First-principles data

Task: estimate the r2SCAN+rVV10 result for Li9AgCd2 (P-1).
Answer: shear elastic modulus 13 GPa and elastic modulus 32 GPa

Q: What does DFT (r2SCAN) give for Mg8ZnIr7F48 (R-3)?
A: The shear elastic modulus is 26 GPa and the elastic modulus is 61 GPa.

Q: What does DFT (r2SCAN) give for GdAuAl2 (Cmcm)?
A: The shear elastic modulus is 61 GPa and the elastic modulus is 153 GPa.

Task: estimate the DFT (r2SCAN) result for Ti4GaC2 (Cmcm).
Answer: shear elastic modulus 121 GPa and elastic modulus 296 GPa

Task: estimate the DFT (r2SCAN) result for Mn3Co4Ge (I4/mmm).
Answer: shear elastic modulus 116 GPa and elastic modulus 293 GPa

Q: What does r2SCAN+rVV10 give for Cu2CdSiTeSe3 (Cm)?
A: The shear elastic modulus is 25 GPa and the elastic modulus is 66 GPa.

Q: What does r2SCAN+rVV10 give for K2GeTe5 (I4/mcm)?
A: The shear elastic modulus is 11 GPa and the elastic modulus is 28 GPa.

Task: estimate the DFT (r2SCAN) result for HfPdCu (P4/nmm).
Answer: shear elastic modulus 59 GPa and elastic modulus 157 GPa